We ran DFT (r2SCAN) on a two-dimensional crystal of WMoTe4 (+2% biaxial strain in its plane) and found that its ionization potential is 5.06 eV.

When Al2SeS (P63mc) is calculated with PBE+D3(BJ), the calculated Eg (direct) is 2.354 eV.

We ran DFT (PBE) on ZrMoTi2O8 (No. 21) and found that its ρ is 4.453 g/cm³, its average distance from each atom to its closest neighbor is 1.996 Å, its unit-cell edge length a is 5.547 Å, its unit cell dimension b is 9.969 Å, its cell length c is 5.542 Å and its mean Mo-site bond distance (CN = 6) is 2.003 Å.

When LaAu3InAl (No. 10) is calculated with DFT (PBE), the electronic DOS in a window of about ±0.2 eV centered on the Fermi energy is 0.458 states/eV per atom.

We ran DFT (r2SCAN) on HfSiO4 (hafnium silicate) (No. 115) (remark: doubtful: it includes the strain energy of another functional's geometry) and found that its E_f is -2.89 eV/atom. Experimentally, HfSiO4 (hafnon (zircon structure), I41/amd) has a formation enthalpy of -2050.6 kJ/mol, or -3.5422 eV/atom (298 K, drop solution calorimetry).

When HfTaNbN3 (Cm) is calculated with DFT (PBE), the electronic DOS in a window of about ±0.4 eV centered on the Fermi energy is 0.321 states/eV per atom.

We ran DFT (PBE) on Au5Bi (No. 155) (remark: doubtful) and found that its electronic DOS in a window of about ±0.2 eV centered on the Fermi energy is 0.248 states/eV per atom.

When GeSi2N4 (Pm) is calculated with DFT (LDA), the calculated Eg (direct) is 3.908 eV.